{"compound": "CrGeSe3", "space_group": "#148", "method": "hybrid DFT (HSE06)", "calculated least direct gap [eV]": 1.91}
{"compound": "2H-LiNbSe2", "method": "hybrid DFT (HSE06)", "calculated least direct gap [eV]": 1.70, "calculated band gap with spin-orbit coupling [eV]": 1.00}